Computed values

* In5As3S3 (Pmm2), under biaxial strain of +1.2% in the (010) plane: PBE0 calculated lowest direct bandgap 1.625 eV